First-principles data

| Compound | System | Method | Wiberg bond order between the central In and the leaving Sb | Leaving-antimony IAO charge [e] |
|---|---|---|---|---|
| In(OH)2(H2O)-SbH2 cluster (model of InSb) at the intermediate of In-Sb bond scission by H3O⁺ acid hydrolysis in water | 3 further explicit waters, etchant at 1 mol/L, hydrolysis; at this point: with the bond whole and no new group other than water on the metal | ωB97M-V/SMD//B3LYP-D4 | 0.54 | 0.56 |